Calculated properties

Formula  Space group  Case  Functional  Dilute heat of solution of Mg [eV]  Solution energy of Mg at the solubility limit [eV]  Change in supercell volume due to one Mg atom [Å³]
Ti4AgC3  P63/mmc  dilute Mg solute  DFT (r2SCAN)  -0.11  0.42  3.2
CoRu  Pmma  dilute Mg solute  DFT (r2SCAN)  0.29  0.52  2.6
ZrTi5C3  C2/m  dilute Mg solute  DFT (r2SCAN)  1.66  1.70  -3.7
Cr3Si4  I4/mmm  dilute Mg impurity  DFT (r2SCAN)  1.30  1.44  4.7
AlHf3C  Cmcm  dilute Mg impurity  DFT (r2SCAN)  0.60  0.62  4.3
IrCo8  I4/mmm  dilute Mg impurity  DFT (r2SCAN)  0.36  1.59  4.3
Ti8C2N  C2/m  dilute Mg solute  DFT (r2SCAN)  1.54  1.54  1.8
Mo6Ta5Hf  Immm  dilute Mg impurity  DFT (r2SCAN)  0.99  1.01  3.2